{"compound": "HfMo6P4", "space_group": "P-6m2, hexagonal", "method": "r2SCAN", "bulk modulus [GPa]": 242}